Computed values

We ran r2SCAN on an In atom (bonded to 5 O and 1 H; to 6 O without the defect; 2.09 Å from the defect) at an O vacancy holding one H (charge +1; as H on metal; the missing O was bonded to 3 In and 1 Zn; nearest metals Zn at 1.8 Å, In at 2.2 Å, In at 2.3 Å, In at 2.5 Å and Zn at 3.0 Å) in InGaZnO4 (amorphous) (remark: not checked against measurements; a learned potential made the glass; without the cell's charged background, about 0.2 eV higher per unit of positive charge; with the core hole its sign may differ) and found that its initial-state contribution to the In 1s binding energy shift from the average over In atoms in the defect-free film is 0.12 eV and its In 1s binding energy shift without final-state effects, relative to the same atom in the absence of the defect is 0.41 eV.